Simulation summary

- Ta<sub>2</sub>W<sub>2</sub>CN<sub>3</sub> (Fmm2): GGA-PBEsol density 15.61 g/cm³, mean distance to the nearest neighbour 2.194 Å, lattice constant a 5.685 Å, lattice constant b 5.820 Å, lattice constant c 10.08 Å, mean distance from N to its 6 nearest neighbours 2.201 Å
- ScTiN<sub>2</sub> (P4/mmm): GGA-PBE density 4.791 g/cm³, mean distance to the nearest neighbour 2.184 Å, mean distance from Sc to its 6 nearest neighbours 2.188 Å, mean distance from Ti to its 6 nearest neighbours 2.188 Å
- Re<sub>4</sub>S<sub>3</sub>Se<sub>2</sub>Te<sub>3</sub> (Cm): PBE+D3(BJ) density 9.584 g/cm³, mean distance to the nearest neighbour 2.492 Å, lattice constant a 26.48 Å, lattice constant b 3.129 Å, lattice constant c 5.849 Å, β of the conventional cell 98.93 °
- Ti<sub>2</sub>FeNi<sub>3</sub>O<sub>8</sub> (C2/m): GGA-PBEsol density 5.313 g/cm³, mean distance to the nearest neighbour 1.934 Å, lattice constant a 10.06 Å, lattice constant b 5.872 Å, lattice constant c 5.669 Å, β of the conventional cell 121.8 °
- Mg9Zn2CdO12 (C2/m): GGA-PBE density 4.502 g/cm³, mean distance to the nearest neighbour 2.105 Å, lattice constant a 5.282 Å, lattice constant b 9.149 Å, lattice constant c 10.14 Å, β of the conventional cell 100.0 °
- In<sub>2</sub>AsP (Cm): GGA-PBE density 5.012 g/cm³, mean distance to the nearest neighbour 2.603 Å, lattice constant a 15.87 Å, lattice constant b 4.276 Å, lattice constant c 7.406 Å, β of the conventional cell 117.8 °
- Ga2Al2Sb3As (Fmm2): GGA-PBE density 4.642 g/cm³, mean distance to the nearest neighbour 2.578 Å, lattice constant a 8.627 Å, lattice constant b 8.632 Å, lattice constant c 12.18 Å, mean distance from As to its 4 nearest neighbours 2.518 Å
- CoCu (P4/mmm): GGA-PBE density 8.799 g/cm³, mean distance to the nearest neighbour 2.471 Å, mean distance from Co to its 12 nearest neighbours 2.541 Å, mean distance from Cu to its 12 nearest neighbours 2.541 Å
- LuGaO<sub>3</sub> (R3c): GGA-PBE density 8.285 g/cm³, mean distance to the nearest neighbour 2.012 Å, lattice constant a 5.402 Å, lattice constant c 13.92 Å, mean distance from Ga to its 6 nearest neighbours 2.048 Å [experiment: LuGaO3 (phase not stated): density = 8.8 g/cm³]
- MgSc<sub>7</sub> (P-6m2): LDA density 3.148 g/cm³, mean distance to the nearest neighbour 3.114 Å, lattice constant a 6.412 Å, lattice constant c 5.023 Å, mean distance from Sc to its 12 nearest neighbours 3.162 Å, mean distance from Mg to its 12 nearest neighbours 3.168 Å
- La<sub>2</sub>HfTiO<sub>7</sub> (Imma): GGA-PBEsol density 7.013 g/cm³, mean distance to the nearest neighbour 2.081 Å, lattice constant a 7.439 Å, lattice constant b 7.450 Å, lattice constant c 10.53 Å, mean distance from Hf to its 6 nearest neighbours 2.075 Å
- Si<sub>7</sub>Ge (R3): r²SCAN density 3.002 g/cm³, mean distance to the nearest neighbour 2.330 Å, lattice constant a 9.448 Å, lattice constant c 5.779 Å, mean distance from Si to its 4 nearest neighbours 2.382 Å, mean distance from Ge to its 4 nearest neighbours 2.420 Å